Computed values

- Sc2SSe2 in C2/m: r2SCAN meta-GGA formation energy -2.1 eV/atom
- Ga2Zn2AlBa in P-3m1: r2SCAN meta-GGA formation energy -0.2 eV/atom
- In6Sb3Te2Se in C2/m: HSE06 hybrid DFT formation energy -0.2 eV/atom
- MnRu2Sn in Fm-3m: r2SCAN+rVV10 (remark: not the ground state) formation energy -0.2 eV/atom
- Lu4SnC2Bi in P-6m2: HSE06 hybrid DFT formation energy -0.7 eV/atom
- Sn4Cu2Ag in R-3m: r2SCAN+SOC formation energy 0.1 eV/atom
- YHfIr2Al in I-4m2: optB88-vdW formation energy -0.9 eV/atom
- Hf2TiS2Se4 in C2/m: optPBE-vdW formation energy -1.4 eV/atom
- Sr2CuPdCl8 in Fmmm: PET-OMat-S+D3(BJ) (machine-learned potential) (remark: not the ground state) formation energy -1.7 eV/atom
- VZr5C2N4 in P-6m2: PET-OMAD-S (machine-learned potential) formation energy -1.3 eV/atom
- VNaI3 in P63/mmc: MACE-MPA-0 (machine-learned potential) (remark: not the ground state) formation energy -0.8 eV/atom
- ordered MgSe0.5S1.5 in Pm: r2SCAN meta-GGA formation energy -1.0 eV/atom